Computed values

Formula; Functional; Remark; Result
cubic ZrRu(110) on a cubic Ag2MoO4(110) substrate; r2SCAN+rVV10; -; "minimum distance across the interface d_min 2.07 Å; interfacial dipole energy -0.27 eV"
film of Ir(001) on Hf-terminated SrHfO3(101) (orthorhombic perovskite type); r2SCAN+rVV10; this method failed a lab check: a work of adhesion's change between two substrates; "ideal work of separation 1.97 J/m²; work of adhesion Wad (at most 2γ_metal) 1.97 J/m²; equilibrium contact angle 116 degrees"
Pm-3m SrZrO3(100) on F-43m BN(100); r2SCAN+rVV10 with HSE06 band edges; -; "valence-band edge of SrZrO3 above that of BN -1.40 eV; conduction-band edge of SrZrO3 above that of BN -2.35 eV"
Cd3Ir–amorphous Al2O3 interface; r2SCAN with HSE06 band edges; "a learned potential made the glass; doubtful"; φBp 4.511 eV
film of hexagonal TaSi2(10-10) on cubic CsPbF3(110); r2SCAN+rVV10 with HSE06 band edges; this method failed a lab check: a barrier's change between two metals on one substrate; φBp 1.90 eV
crystalline Ta3MoC4 on amorphous HfSiO4 with 7 O/nm² between them; r2SCAN; a learned potential made the glass; electrode work function (WF) after interface cleavage 5.297 eV
trigonal Ge2As2Te5(0001) on a rhombohedral CsICl2(11-20) substrate; r2SCAN+rVV10; -; "ideal work of separation 0.24 J/m²; minimum distance across the interface d_min 3.88 Å; interfacial dipole energy 0.03 eV"
monolayer Sb2Te3 on Nb(110); r2SCAN+rVV10 with HSE06 band edges; "the sheet didn't stay whole; this method failed a lab check: a barrier's change between two contacts, against spectra"; "φBn 0.028 eV; φBp 0.706 eV"